Relaxed structures from a DFT study of these cases:
- a 2-atom Ag cluster on hydroxylated monoclinic HfO2(-111), with 2.3 terminal OH and 2.3 bridging OH per nm²
- a single Ag adatom on hydroxylated monoclinic HfO2(-111), with 2.3 terminal OH and 2.3 bridging OH per nm²
- a 3-atom Ag cluster on hydroxylated monoclinic HfO2(-111), with 2.3 terminal OH and 2.3 bridging OH per nm²
- a 4-atom Ag cluster on hydroxylated monoclinic HfO2(-111), with 2.3 terminal OH and 2.3 bridging OH per nm²
- a 5-atom Ag cluster on hydroxylated monoclinic HfO2(-111), with 2.3 terminal OH and 2.3 bridging OH per nm²
- a 6-atom Ag cluster on hydroxylated monoclinic HfO2(-111), with 2.3 terminal OH and 2.3 bridging OH per nm²

They can include metastable forms and reference structures, such as a clean host or a free molecule. Learned potentials proposed many of the starting structures, and made any amorphous part.

A slab (AgH12Hf36O78, net moment 1 μB), relaxed in r2SCAN+rVV10 with the first 45 atoms held:
127
Lattice="11.8704 0 0 -4.9449 11.0328 0 0 0 29.8" pbc="T T F"
H 5.752 0.768 2.002
H 0.146 4.445 2.002
H 6.412 8.123 2.002
O 6.536 0.736 2.554
O 0.931 4.414 2.554
O 7.197 8.091 2.554
H 7.313 2.318 2.788
H 1.708 5.995 2.788
H -3.897 9.673 2.788
O 7.826 3.063 3.194
O 2.221 6.74 3.194
O -3.384 10.418 3.194
O 10.59 0.437 3.717
O 4.985 4.115 3.717
O -0.62 7.792 3.717
O 4.18 0.523 3.891
O -1.425 4.201 3.891
O 4.84 7.878 3.891
O 1.743 1.993 4.308
Hf 9.5 2.306 4.263
O 8.008 5.67 4.308
Hf 3.895 5.984 4.263
O 2.403 9.348 4.308
Hf -1.71 9.662 4.263
Hf 6.26 0.164 4.484
O 8.253 0.694 4.527
Hf 3.756 2.563 4.467
Hf 0.655 3.842 4.484
O 2.648 4.372 4.527
Hf -1.849 6.241 4.467
Hf 6.92 7.519 4.484
O -2.957 8.05 4.527
Hf 4.416 9.918 4.467
Hf 0.508 0.409 4.787
Hf 6.773 4.087 4.787
Hf 1.168 7.764 4.787
O 5.818 2.115 5.187
O 0.212 5.793 5.187
O 6.478 9.47 5.187
O -0.556 2.245 5.378
O 5.71 5.923 5.378
O 0.105 9.6 5.378
O 8.502 3.201 5.728
O 2.897 6.879 5.728
O -2.708 10.556 5.728
O 3.701 2.766 6.436
O -1.907 6.444 6.436
O 4.358 10.124 6.438
O 6.616 0.148 6.79
O 1.007 3.825 6.784
O 7.271 7.505 6.787
O 0.205 0.297 6.941
O 6.469 3.973 6.942
O 0.864 7.652 6.941
Hf 5.493 1.978 7.3
Hf -0.116 5.657 7.298
Hf 6.145 9.339 7.305
Hf -0.27 2.278 7.546
Hf 5.995 5.957 7.548
Hf 0.393 9.634 7.547
O 4.225 0.413 7.622
O -1.384 4.091 7.622
O 4.882 7.766 7.624
O 9.626 1.684 7.681
O 4.019 5.359 7.671
O -1.585 9.037 7.674
Hf -2.697 10.845 7.75
Hf 8.51 3.492 7.753
Hf 2.905 7.169 7.754
Hf 8.367 0.111 8.002
Hf 2.756 3.794 7.984
Hf -2.852 7.471 7.986
O 1.776 1.796 8.346
O 8.033 5.477 8.352
O 2.428 9.15 8.356
O 7.236 1.946 8.514
O 1.627 5.623 8.506
O -3.975 9.304 8.507
O 4.548 3.009 8.85
O -1.059 6.686 8.849
O 5.204 10.355 8.859
O -0.264 2.55 9.576
O 5.98 6.203 9.583
O 0.375 9.884 9.581
O 8.793 3.537 9.92
O 3.189 7.189 9.918
O -2.41 10.884 9.92
O 2.422 3.651 10.09
O -3.188 7.332 10.09
O 3.079 11.001 10.106
Hf 1.478 1.683 10.492
Hf 7.726 5.363 10.511
Hf 2.117 9.027 10.512
O 5.588 1.39 10.743
O -0.013 5.065 10.737
O 6.247 8.743 10.745
Hf 7.58 1.928 10.812
Hf 4.489 3.211 10.816
Hf 1.978 5.6 10.81
Hf -1.118 6.891 10.814
Hf -3.628 9.283 10.8
Hf 5.126 10.544 10.855
O 0.238 0.103 10.984
Hf -1.273 3.482 11.021
O 6.5 3.769 11.014
Hf 4.994 7.142 11.045
O 0.892 7.441 11.014
Hf -0.603 10.821 11.043
O 9.663 1.59 11.37
O 4.05 5.242 11.411
O -1.557 8.922 11.399
O 3.255 1.66 11.581
O -2.346 5.344 11.575
O 3.901 8.982 11.574
O 0.39 2.685 12.122
O 6.677 6.392 12.104
O 1.066 10.062 12.101
H 0.907 3.43 12.53
H 7.184 7.136 12.517
H 1.589 10.804 12.506
O 7.324 1.313 12.727
O 1.684 4.989 12.729
O -3.916 8.737 12.737
H 8.108 1.233 13.282
H 2.458 4.969 13.297
H -3.137 8.707 13.3
Ag 11.168 0.553 13.475

A slab (AgH12Hf36O78, net moment 1 μB), relaxed in r2SCAN+rVV10 with the first 45 atoms held:
127
Lattice="11.8704 0 0 -4.9449 11.0328 0 0 0 29.8" pbc="T T F"
H 5.752 0.768 2.002
H 0.146 4.445 2.002
H 6.412 8.123 2.002
O 6.536 0.736 2.554
O 0.931 4.414 2.554
O 7.197 8.091 2.554
H 7.313 2.318 2.788
H 1.708 5.995 2.788
H -3.897 9.673 2.788
O 7.826 3.063 3.194
O 2.221 6.74 3.194
O -3.384 10.418 3.194
O 10.59 0.437 3.717
O 4.985 4.115 3.717
O -0.62 7.792 3.717
O 4.18 0.523 3.891
O -1.425 4.201 3.891
O 4.84 7.878 3.891
O 1.743 1.993 4.308
Hf 9.5 2.306 4.263
O 8.008 5.67 4.308
Hf 3.895 5.984 4.263
O 2.403 9.348 4.308
Hf -1.71 9.662 4.263
Hf 6.26 0.164 4.484
O 8.253 0.694 4.527
Hf 3.756 2.563 4.467
Hf 0.655 3.842 4.484
O 2.648 4.372 4.527
Hf -1.849 6.241 4.467
Hf 6.92 7.519 4.484
O -2.957 8.05 4.527
Hf 4.416 9.918 4.467
Hf 0.508 0.409 4.787
Hf 6.773 4.087 4.787
Hf 1.168 7.764 4.787
O 5.818 2.115 5.187
O 0.212 5.793 5.187
O 6.478 9.47 5.187
O -0.556 2.245 5.378
O 5.71 5.923 5.378
O 0.105 9.6 5.378
O 8.502 3.201 5.728
O 2.897 6.879 5.728
O -2.708 10.556 5.728
O 3.697 2.766 6.435
O -1.905 6.444 6.438
O 4.359 10.118 6.435
O 6.611 0.147 6.783
O 1.008 3.829 6.789
O 7.273 7.503 6.788
O 0.203 0.295 6.939
O 6.468 3.976 6.942
O 0.863 7.65 6.941
Hf 5.489 1.979 7.295
Hf -0.114 5.659 7.3
Hf 6.151 9.333 7.297
Hf -0.27 2.278 7.547
Hf 0.387 9.632 7.543
O 4.222 0.41 7.623
O -1.38 4.091 7.624
Hf 5.994 5.956 7.562
O 4.884 7.767 7.624
O 9.626 1.684 7.672
O 4.019 5.359 7.678
O -1.588 9.035 7.674
Hf 8.511 3.495 7.752
Hf 2.911 7.169 7.753
Hf -2.7 10.845 7.754
Hf 8.36 0.119 7.98
Hf 2.753 3.792 7.991
Hf -2.853 7.468 7.991
O 2.428 9.152 8.345
O 1.769 1.792 8.351
O 8.036 5.476 8.354
O 7.233 1.952 8.501
O 1.633 5.631 8.517
O -3.98 9.302 8.511
O 4.544 3.002 8.841
O 5.212 10.368 8.842
O -1.058 6.682 8.851
O -0.282 2.527 9.58
O 5.982 6.199 9.598
O 0.374 9.876 9.58
O 8.802 3.522 9.919
O 3.207 7.221 9.935
O -2.411 10.873 9.924
O 2.409 3.642 10.088
O -3.185 7.33 10.092
O 3.081 11.014 10.074
Hf 1.468 1.68 10.51
Hf 7.724 5.354 10.512
Hf 2.118 9.041 10.491
O 5.595 1.369 10.729
Hf 7.583 1.924 10.802
Hf 4.49 3.194 10.806
O -0.004 5.069 10.754
Hf 1.994 5.606 10.812
Hf -1.118 6.883 10.816
O 6.236 8.746 10.764
Hf -3.632 9.275 10.814
Hf 5.156 10.586 10.805
O 0.237 0.091 11.005
Hf -1.262 3.47 11.038
O 6.503 3.755 11.005
O 0.896 7.447 11.008
Hf -0.61 10.815 11.043
Hf 4.995 7.143 11.086
O 9.658 1.572 11.407
O 4.061 5.199 11.352
O -1.553 8.918 11.412
O 3.26 1.649 11.58
O -2.343 5.334 11.575
O 3.903 9.075 11.587
O 0.41 2.704 12.101
O 6.696 6.371 12.104
O 1.074 10.053 12.109
H 0.926 3.446 12.51
H 7.201 7.109 12.53
H 1.589 10.808 12.498
O 7.298 1.322 12.726
O 1.713 5.008 12.749
O 7.961 8.7 12.742
H 8.081 1.296 13.282
H 2.513 4.928 13.279
H -3.124 8.674 13.296
Ag 3.107 7.602 13.453

A slab (AgH12Hf36O78, net moment 1 μB), relaxed in r2SCAN+rVV10 with the first 45 atoms held:
127
Lattice="11.8704 0 0 -4.9449 11.0328 0 0 0 29.8" pbc="T T F"
H 5.752 0.768 2.002
H 0.146 4.445 2.002
H 6.412 8.123 2.002
O 6.536 0.736 2.554
O 0.931 4.414 2.554
O 7.197 8.091 2.554
H 7.313 2.318 2.788
H 1.708 5.995 2.788
H -3.897 9.673 2.788
O 7.826 3.063 3.194
O 2.221 6.74 3.194
O -3.384 10.418 3.194
O 10.59 0.437 3.717
O 4.985 4.115 3.717
O -0.62 7.792 3.717
O 4.18 0.523 3.891
O -1.425 4.201 3.891
O 4.84 7.878 3.891
O 1.743 1.993 4.308
Hf 9.5 2.306 4.263
O 8.008 5.67 4.308
Hf 3.895 5.984 4.263
O 2.403 9.348 4.308
Hf -1.71 9.662 4.263
Hf 6.26 0.164 4.484
O 8.253 0.694 4.527
Hf 3.756 2.563 4.467
Hf 0.655 3.842 4.484
O 2.648 4.372 4.527
Hf -1.849 6.241 4.467
Hf 6.92 7.519 4.484
O -2.957 8.05 4.527
Hf 4.416 9.918 4.467
Hf 0.508 0.409 4.787
Hf 6.773 4.087 4.787
Hf 1.168 7.764 4.787
O 5.818 2.115 5.187
O 0.212 5.793 5.187
O 6.478 9.47 5.187
O -0.556 2.245 5.378
O 5.71 5.923 5.378
O 0.105 9.6 5.378
O 8.502 3.201 5.728
O 2.897 6.879 5.728
O -2.708 10.556 5.728
O 3.697 2.766 6.435
O -1.905 6.444 6.437
O 4.358 10.117 6.435
O 6.611 0.147 6.783
O 1.009 3.829 6.789
O 7.272 7.502 6.788
O 0.204 0.295 6.94
O 6.469 3.976 6.941
O 0.863 7.65 6.94
Hf 5.489 1.979 7.295
Hf -0.114 5.658 7.3
Hf 6.151 9.333 7.297
Hf -0.269 2.278 7.547
Hf 0.388 9.632 7.543
O 4.222 0.41 7.623
O -1.38 4.091 7.623
Hf 5.995 5.956 7.561
O 4.885 7.766 7.625
O 9.626 1.684 7.671
O 4.019 5.359 7.678
O -1.588 9.035 7.674
Hf 8.511 3.495 7.751
Hf 2.91 7.169 7.753
Hf -2.701 10.844 7.754
Hf 8.36 0.119 7.98
Hf 2.754 3.792 7.991
Hf -2.853 7.468 7.99
O 2.426 9.152 8.345
O 1.77 1.792 8.351
O 8.037 5.476 8.353
O 7.234 1.952 8.501
O 1.634 5.632 8.516
O -3.981 9.302 8.511
O 4.544 3.002 8.842
O 5.211 10.368 8.843
O -1.058 6.683 8.85
O -0.282 2.526 9.58
O 5.984 6.199 9.598
O 0.373 9.875 9.58
O 8.803 3.521 9.919
O 3.208 7.222 9.936
O -2.412 10.873 9.924
O 2.409 3.642 10.088
O -3.185 7.33 10.093
O 3.08 11.013 10.073
Hf 1.468 1.68 10.51
Hf 7.726 5.352 10.511
Hf 2.116 9.042 10.491
O 5.594 1.37 10.73
O -0.004 5.068 10.749
Hf 7.583 1.924 10.802
Hf 4.489 3.195 10.806
Hf 1.994 5.606 10.813
Hf -1.118 6.883 10.815
O 6.234 8.746 10.764
Hf -3.632 9.275 10.815
Hf 5.155 10.587 10.805
O 0.237 0.091 11.005
Hf -1.262 3.471 11.038
O 6.503 3.755 11.005
O 0.896 7.448 11.005
Hf -0.61 10.815 11.043
Hf 4.997 7.141 11.084
O 9.657 1.571 11.407
O 4.06 5.2 11.353
O -1.554 8.918 11.411
O 3.26 1.649 11.58
O -2.342 5.333 11.575
O 3.9 9.077 11.591
O 0.41 2.704 12.101
O 6.698 6.37 12.103
O 1.073 10.054 12.108
H 0.926 3.446 12.51
H 7.201 7.108 12.53
H 1.589 10.811 12.497
O 7.296 1.319 12.725
O 1.709 5.01 12.746
O 7.961 8.701 12.743
H 8.08 1.292 13.281
H 2.502 4.951 13.288
H -3.125 8.675 13.297
Ag 3.17 7.648 13.476

A slab (AgH12Hf36O78, net moment 1 μB), relaxed in r2SCAN+rVV10 with the first 45 atoms held:
127
Lattice="11.8704 0 0 -4.9449 11.0328 0 0 0 29.8" pbc="T T F"
H 5.752 0.768 2.002
H 0.146 4.445 2.002
H 6.412 8.123 2.002
O 6.536 0.736 2.554
O 0.931 4.414 2.554
O 7.197 8.091 2.554
H 7.313 2.318 2.788
H 1.708 5.995 2.788
H -3.897 9.673 2.788
O 7.826 3.063 3.194
O 2.221 6.74 3.194
O -3.384 10.418 3.194
O 10.59 0.437 3.717
O 4.985 4.115 3.717
O -0.62 7.792 3.717
O 4.18 0.523 3.891
O -1.425 4.201 3.891
O 4.84 7.878 3.891
O 1.743 1.993 4.308
Hf 9.5 2.306 4.263
O 8.008 5.67 4.308
Hf 3.895 5.984 4.263
O 2.403 9.348 4.308
Hf -1.71 9.662 4.263
Hf 6.26 0.164 4.484
O 8.253 0.694 4.527
Hf 3.756 2.563 4.467
Hf 0.655 3.842 4.484
O 2.648 4.372 4.527
Hf -1.849 6.241 4.467
Hf 6.92 7.519 4.484
O -2.957 8.05 4.527
Hf 4.416 9.918 4.467
Hf 0.508 0.409 4.787
Hf 6.773 4.087 4.787
Hf 1.168 7.764 4.787
O 5.818 2.115 5.187
O 0.212 5.793 5.187
O 6.478 9.47 5.187
O -0.556 2.245 5.378
O 5.71 5.923 5.378
O 0.105 9.6 5.378
O 8.502 3.201 5.728
O 2.897 6.879 5.728
O -2.708 10.556 5.728
O 3.703 2.77 6.434
O -1.906 6.449 6.433
O 4.36 10.127 6.438
O 6.617 0.148 6.794
O 1.007 3.826 6.783
O 7.271 7.509 6.792
O 0.206 0.298 6.943
O 6.471 3.975 6.942
O 0.864 7.654 6.94
Hf 5.497 1.979 7.298
Hf -0.114 5.656 7.295
Hf 6.141 9.342 7.309
Hf -0.269 2.278 7.546
Hf 5.996 5.957 7.547
Hf 0.392 9.635 7.545
O 4.226 0.415 7.61
O -1.382 4.092 7.61
O 4.882 7.767 7.617
O 9.628 1.681 7.688
O 4.02 5.359 7.678
O -1.589 9.038 7.678
Hf -2.694 10.855 7.747
Hf 8.513 3.493 7.752
Hf 2.905 7.171 7.753
Hf 8.37 0.11 8.006
Hf 2.756 3.795 7.983
Hf -2.851 7.469 7.982
O 1.772 1.8 8.35
O 8.034 5.476 8.352
O 2.424 9.149 8.358
O 7.24 1.949 8.511
O 1.628 5.625 8.5
O -3.972 9.308 8.516
O 4.549 3.005 8.849
O -1.062 6.681 8.848
O 5.202 10.341 8.872
O -0.268 2.562 9.572
O 5.99 6.219 9.58
O 0.37 9.893 9.577
O 8.798 3.542 9.921
O 3.188 7.189 9.915
O -2.398 10.888 9.913
O 2.428 3.664 10.085
O -3.186 7.338 10.089
O 3.076 11.009 10.105
Hf 1.47 1.695 10.504
Hf 7.735 5.361 10.507
Hf 2.119 9.034 10.508
O 5.591 1.397 10.749
O -0.014 5.077 10.743
Hf 7.587 1.932 10.81
Hf 4.492 3.217 10.813
Hf 1.98 5.606 10.808
Hf -1.115 6.891 10.811
O 6.265 8.747 10.783
Hf -3.618 9.299 10.76
Hf 5.132 10.576 10.878
O 0.248 0.106 10.954
Hf -1.262 3.475 11.035
O 6.505 3.776 11.006
Hf 4.995 7.148 11.037
O 0.893 7.451 11.004
Hf -0.598 10.832 11.041
O 9.661 1.592 11.377
O 4.058 5.251 11.409
O -1.573 8.929 11.41
O 3.26 1.667 11.574
O -2.345 5.348 11.577
O 3.9 8.982 11.555
O 0.414 2.712 12.097
O 6.678 6.381 12.111
O 1.067 10.066 12.101
H 0.928 3.456 12.508
H 7.192 7.102 12.533
H 1.59 10.811 12.503
O 7.326 1.318 12.728
O 1.697 5.02 12.733
O -3.889 8.815 12.781
H 8.119 1.227 13.266
H 2.478 4.99 13.292
H -3.068 8.789 13.282
Ag 6.205 10.084 13.62

A slab (AgH12Hf36O78, net moment 1 μB), relaxed in PBEsol with the first 45 atoms held:
127
Lattice="11.8704 0 0 -4.9449 11.0328 0 0 0 29.8" pbc="T T F"
H 5.752 0.768 2.002
H 0.146 4.445 2.002
H 6.412 8.123 2.002
O 6.536 0.736 2.554
O 0.931 4.414 2.554
O 7.197 8.091 2.554
H 7.313 2.318 2.788
H 1.708 5.995 2.788
H -3.897 9.673 2.788
O 7.826 3.063 3.194
O 2.221 6.74 3.194
O -3.384 10.418 3.194
O 10.59 0.437 3.717
O 4.985 4.115 3.717
O -0.62 7.792 3.717
O 4.18 0.523 3.891
O -1.425 4.201 3.891
O 4.84 7.878 3.891
O 1.743 1.993 4.308
Hf 9.5 2.306 4.263
O 8.008 5.67 4.308
Hf 3.895 5.984 4.263
O 2.403 9.348 4.308
Hf -1.71 9.662 4.263
Hf 6.26 0.164 4.484
O 8.253 0.694 4.527
Hf 3.756 2.563 4.467
Hf 0.655 3.842 4.484
O 2.648 4.372 4.527
Hf -1.849 6.241 4.467
Hf 6.92 7.519 4.484
O -2.957 8.05 4.527
Hf 4.416 9.918 4.467
Hf 0.508 0.409 4.787
Hf 6.773 4.087 4.787
Hf 1.168 7.764 4.787
O 5.818 2.115 5.187
O 0.212 5.793 5.187
O 6.478 9.47 5.187
O -0.556 2.245 5.378
O 5.71 5.923 5.378
O 0.105 9.6 5.378
O 8.502 3.201 5.728
O 2.897 6.879 5.728
O -2.708 10.556 5.728
O 3.705 2.774 6.433
O -1.904 6.453 6.433
O 4.362 10.131 6.437
O 6.619 0.152 6.794
O 1.009 3.83 6.783
O 7.273 7.513 6.792
O 0.21 0.299 6.94
O 6.475 3.977 6.939
O 0.867 7.655 6.937
Hf 5.496 1.975 7.29
Hf -0.115 5.652 7.288
Hf 6.14 9.338 7.302
Hf -0.264 2.283 7.545
Hf 6.001 5.962 7.545
Hf 0.397 9.639 7.544
O 4.222 0.416 7.599
O -1.386 4.093 7.599
O 4.879 7.767 7.605
O 9.631 1.685 7.694
O 4.023 5.364 7.684
O -1.585 9.042 7.685
Hf -2.698 10.857 7.749
Hf 8.509 3.494 7.754
Hf 2.901 7.173 7.754
Hf 8.374 0.116 8.008
Hf 2.759 3.802 7.985
Hf -2.848 7.476 7.985
O 1.768 1.803 8.351
O 8.03 5.478 8.352
O 2.419 9.151 8.36
O 7.239 1.949 8.515
O 1.626 5.626 8.502
O -3.973 9.309 8.517
O 4.551 3.001 8.843
O -1.06 6.677 8.842
O 5.205 10.34 8.865
O -0.269 2.577 9.568
O 5.988 6.229 9.578
O 0.369 9.909 9.574
O 8.799 3.541 9.921
O 3.188 7.192 9.915
O -2.397 10.89 9.913
O 2.436 3.67 10.078
O -3.18 7.343 10.084
O 3.084 11.014 10.099
Hf 1.468 1.701 10.506
Hf 7.733 5.363 10.508
Hf 2.115 9.039 10.511
Hf -3.614 9.306 10.749
O 5.596 1.408 10.762
Hf 7.594 1.938 10.801
Hf 4.49 3.217 10.805
O -0.01 5.089 10.755
Hf 1.985 5.613 10.797
Hf -1.117 6.891 10.804
O 6.267 8.754 10.775
Hf 5.131 10.575 10.871
O 0.248 0.112 10.958
Hf -1.255 3.477 11.041
O 6.506 3.779 11.014
Hf 5.001 7.151 11.042
O 0.893 7.455 11.012
Hf -0.592 10.834 11.046
O 9.66 1.595 11.39
O 4.057 5.255 11.415
O -1.577 8.934 11.42
O 3.901 8.989 11.548
O 3.263 1.674 11.565
O -2.343 5.354 11.568
O 0.428 2.734 12.084
O 6.689 6.396 12.099
O 1.078 10.085 12.089
H 0.958 3.52 12.472
H 7.213 7.158 12.493
H 1.619 10.872 12.468
O 7.33 1.239 12.704
O 1.701 4.947 12.709
O -3.902 8.73 12.756
H 8.148 1.125 13.219
H 2.511 4.886 13.242
H -3.061 8.705 13.246
Ag 6.203 10.003 13.587

A slab (AgH12Hf36O78, net moment 1 μB), relaxed in rev-vdW-DF2 with the first 45 atoms held:
127
Lattice="11.8704 0 0 -4.9449 11.0328 0 0 0 29.8" pbc="T T F"
H 5.752 0.768 2.002
H 0.146 4.445 2.002
H 6.412 8.123 2.002
O 6.536 0.736 2.554
O 0.931 4.414 2.554
O 7.197 8.091 2.554
H 7.313 2.318 2.788
H 1.708 5.995 2.788
H -3.897 9.673 2.788
O 7.826 3.063 3.194
O 2.221 6.74 3.194
O -3.384 10.418 3.194
O 10.59 0.437 3.717
O 4.985 4.115 3.717
O -0.62 7.792 3.717
O 4.18 0.523 3.891
O -1.425 4.201 3.891
O 4.84 7.878 3.891
O 1.743 1.993 4.308
Hf 9.5 2.306 4.263
O 8.008 5.67 4.308
Hf 3.895 5.984 4.263
O 2.403 9.348 4.308
Hf -1.71 9.662 4.263
Hf 6.26 0.164 4.484
O 8.253 0.694 4.527
Hf 3.756 2.563 4.467
Hf 0.655 3.842 4.484
O 2.648 4.372 4.527
Hf -1.849 6.241 4.467
Hf 6.92 7.519 4.484
O -2.957 8.05 4.527
Hf 4.416 9.918 4.467
Hf 0.508 0.409 4.787
Hf 6.773 4.087 4.787
Hf 1.168 7.764 4.787
O 5.818 2.115 5.187
O 0.212 5.793 5.187
O 6.478 9.47 5.187
O -0.556 2.245 5.378
O 5.71 5.923 5.378
O 0.105 9.6 5.378
O 8.502 3.201 5.728
O 2.897 6.879 5.728
O -2.708 10.556 5.728
O 3.698 2.769 6.449
O -1.911 6.448 6.448
O 4.356 10.127 6.453
O 6.622 0.147 6.809
O 1.013 3.826 6.798
O 7.276 7.508 6.808
O 0.206 0.295 6.959
O 6.472 3.972 6.957
O 0.864 7.651 6.956
Hf 5.496 1.976 7.312
Hf -0.114 5.653 7.31
Hf 6.141 9.339 7.325
O 4.221 0.413 7.631
Hf -0.265 2.278 7.572
O -1.387 4.09 7.631
Hf 6 5.956 7.572
O 4.878 7.764 7.638
Hf 0.396 9.634 7.571
O 9.628 1.675 7.703
O 4.021 5.353 7.694
O -1.587 9.032 7.694
Hf 8.506 3.485 7.772
Hf 2.898 7.163 7.772
Hf -2.701 10.847 7.767
Hf 8.37 0.105 8.041
Hf 2.755 3.791 8.017
Hf -2.851 7.464 8.016
O 1.771 1.796 8.383
O 8.034 5.47 8.386
O 2.423 9.144 8.394
O 1.622 5.619 8.537
O 7.234 1.942 8.55
O -3.977 9.301 8.553
O 4.555 2.997 8.887
O -1.055 6.675 8.886
O 5.206 10.334 8.908
O -0.276 2.556 9.612
O 5.98 6.205 9.621
O 0.362 9.883 9.619
O 8.803 3.528 9.96
O 3.193 7.179 9.954
O -2.392 10.878 9.951
O 2.429 3.657 10.132
O -3.186 7.328 10.137
O 3.079 11 10.155
Hf 1.471 1.684 10.551
Hf 7.736 5.348 10.556
Hf 2.119 9.022 10.558
O 5.594 1.384 10.802
O -0.011 5.065 10.795
O 6.265 8.732 10.826
Hf -3.617 9.291 10.818
Hf 7.591 1.923 10.873
Hf 4.49 3.202 10.864
Hf 1.984 5.598 10.87
Hf -1.117 6.877 10.863
Hf 5.133 10.559 10.929
O 0.246 0.1 11.011
Hf -1.261 3.46 11.1
O 6.505 3.767 11.072
Hf 4.996 7.133 11.102
O 0.892 7.443 11.07
Hf -0.599 10.816 11.106
O 9.661 1.577 11.458
O 4.057 5.237 11.483
O -1.578 8.917 11.485
O 3.258 1.654 11.643
O -2.347 5.335 11.646
O 3.896 8.97 11.628
O 0.421 2.699 12.162
O 6.685 6.369 12.176
O 1.073 10.053 12.167
H 0.94 3.456 12.577
H 7.203 7.1 12.602
H 1.601 10.812 12.573
O 7.317 1.298 12.802
O 1.69 4.999 12.806
O -3.916 8.797 12.848
H 8.114 1.217 13.353
H 2.478 4.968 13.373
H -3.098 8.791 13.376
Ag 6.164 10.102 13.735

A slab (Ag2H12Hf36O78), relaxed in r2SCAN+rVV10 with the first 45 atoms held:
128
Lattice="11.8704 0 0 -4.9449 11.0328 0 0 0 29.8" pbc="T T F"
H 5.752 0.768 2.002
H 0.146 4.445 2.002
H 6.412 8.123 2.002
O 6.536 0.736 2.554
O 0.931 4.414 2.554
O 7.197 8.091 2.554
H 7.313 2.318 2.788
H 1.708 5.995 2.788
H -3.897 9.673 2.788
O 7.826 3.063 3.194
O 2.221 6.74 3.194
O -3.384 10.418 3.194
O 10.59 0.437 3.717
O 4.985 4.115 3.717
O -0.62 7.792 3.717
O 4.18 0.523 3.891
O -1.425 4.201 3.891
O 4.84 7.878 3.891
O 1.743 1.993 4.308
Hf 9.5 2.306 4.263
O 8.008 5.67 4.308
Hf 3.895 5.984 4.263
O 2.403 9.348 4.308
Hf -1.71 9.662 4.263
Hf 6.26 0.164 4.484
O 8.253 0.694 4.527
Hf 3.756 2.563 4.467
Hf 0.655 3.842 4.484
O 2.648 4.372 4.527
Hf -1.849 6.241 4.467
Hf 6.92 7.519 4.484
O -2.957 8.05 4.527
Hf 4.416 9.918 4.467
Hf 0.508 0.409 4.787
Hf 6.773 4.087 4.787
Hf 1.168 7.764 4.787
O 5.818 2.115 5.187
O 0.212 5.793 5.187
O 6.478 9.47 5.187
O -0.556 2.245 5.378
O 5.71 5.923 5.378
O 0.105 9.6 5.378
O 8.502 3.201 5.728
O 2.897 6.879 5.728
O -2.708 10.556 5.728
O 3.701 2.779 6.43
O -1.906 6.463 6.443
O 4.368 10.125 6.433
O 6.614 0.144 6.78
O 1.005 3.839 6.791
O 7.288 7.508 6.804
O 0.207 0.294 6.945
O 6.47 3.981 6.939
O 0.864 7.655 6.945
Hf 5.491 1.977 7.292
Hf -0.134 5.67 7.322
Hf 6.162 9.328 7.295
Hf -0.266 2.284 7.543
Hf 6.002 5.962 7.543
Hf 0.391 9.633 7.546
O 4.218 0.417 7.592
O -1.388 4.086 7.6
O 4.885 7.77 7.594
O 9.631 1.671 7.683
Hf 8.511 3.486 7.75
O 4.024 5.365 7.685
Hf 2.909 7.179 7.747
O -1.585 9.039 7.704
Hf -2.698 10.855 7.749
Hf 8.36 0.113 7.979
Hf 2.755 3.801 7.976
Hf -2.826 7.461 8.037
O 1.771 1.808 8.339
O 2.434 9.152 8.348
O 8.032 5.466 8.361
O 7.23 1.942 8.489
O 1.634 5.637 8.519
O -3.974 9.306 8.541
O 4.543 3.003 8.841
O -1.08 6.641 8.896
O 5.207 10.322 8.857
O -0.268 2.567 9.571
O 5.994 6.262 9.577
O 0.411 9.955 9.561
O 8.801 3.486 9.898
O 3.225 7.213 9.911
O -2.408 10.929 9.909
O 2.429 3.673 10.083
O 3.095 11.026 10.079
O -3.201 7.332 10.157
Hf 1.476 1.703 10.495
Hf 7.741 5.338 10.49
Hf 2.127 9.053 10.501
O 5.599 1.413 10.736
Hf 7.591 1.927 10.8
Hf 4.496 3.22 10.803
O 0.014 5.065 10.809
Hf 1.992 5.625 10.766
Hf -3.594 9.327 10.785
Hf 5.151 10.58 10.81
O 0.917 7.463 10.931
O 6.28 8.768 10.889
O 0.234 0.122 10.956
Hf -1.264 3.465 11.045
O 6.502 3.777 10.981
Hf -1.122 6.884 10.953
Hf 5.006 7.157 11.04
Hf -0.593 10.851 11.029
O -1.536 8.966 11.277
O 9.67 1.566 11.418
O 4.053 5.263 11.41
O 9.495 5.252 11.528
O 3.267 1.686 11.571
O 3.914 9.027 11.57
O 0.42 2.691 12.111
O 6.67 6.333 12.124
O 1.072 10.077 12.089
H 0.939 3.41 12.533
H 1.587 10.815 12.509
H 7.236 6.96 12.6
O 7.3 1.352 12.729
O 1.768 5.071 12.78
O -3.662 9.102 12.846
H 8.077 1.332 13.293
H 2.604 5.036 13.257
H 7.417 9.333 13.339
Ag 0.013 6.242 13.677
Ag -2.001 7.78 13.707
